DFT results

| crystal | space group | case | functional | remark | result |
|---|---|---|---|---|---|
| Bi3SbS4Br4 | P1 | under biaxial strain of +2.4% in the (100) plane | r²SCAN+D3(BJ) | - | strain energy 4.796 meV/atom; avg. in-plane stress (+ = tension) 1.078 GPa |
| Lu2CrO6 | I-42m | +3% shear strain between [110] and [001] | PET-MAD-S 1.6 (machine-learned potential) | - | strain energy 0.572 meV/atom; shear stress σ_s 0.391 GPa |
| Ca3BaGe8 | R32 | -4.5% [0001] uniaxial strain | LDA | - | strain energy 13.68 meV/atom; uniaxial stress (+ tensile, − compressive) -4.164 GPa |
| Cu2ZnGeTe4 | I-42m | +1.5% uniaxial strain along [100] | SG4 | - | strain energy 0.770 meV/atom; uniaxial stress (+ tensile, − compressive) 0.654 GPa |
| Mg2CdZn2O5 | R-3m | -0.75% uniaxial strain along [1-100] | GGA-PBEsol | - | strain energy 0.423 meV/atom; uniaxial stress (+ tensile, − compressive) -1.591 GPa |
| Al2BAs3 | Imm2 | under biaxial strain of +1% in the (100) plane | GGA-PBEsol | - | strain energy 2.453 meV/atom; avg. in-plane stress (+ = tension) 2.025 GPa |
| Bi2O2Se | I4/mmm | +2.4% shear strain between [100] and [001] | SCAN | - | strain energy 0.329 meV/atom; shear stress σ_s 0.262 GPa |
| SrMoF6 | I4/m | +2% uniaxial strain along [110], other dimensions held | MACE-MPA-0 (machine-learned potential) | doubtful | strain energy 2.998 meV/atom; uniaxial stress (+ tensile, − compressive) 2.080 GPa |
| AlGa3P2As2 | Fmm2 | under +3.6% shear between [010] and [001] | GFN1-xTB (tight binding) | - | strain energy 3.772 meV/atom; shear stress σ_s 1.518 GPa |
| TiSiO4 | Cmmm | +3% shear strain between [010] and [001] | BLYP | - | strain energy 3.000 meV/atom; shear stress σ_s 3.298 GPa |
| ZnCdMg2O4 | I-42m | (001) plane strained biaxially by +2.4%, remaining dimensions unchanged | r²SCAN | - | strain energy 11.70 meV/atom; avg. in-plane stress (+ = tension) 5.812 GPa |
| moganite (SiO2) | C2/c | +1% biaxial strain in the (010) plane | BKS (force field) | doubtful | strain energy 1.510 meV/atom; avg. in-plane stress (+ = tension) 1.984 GPa |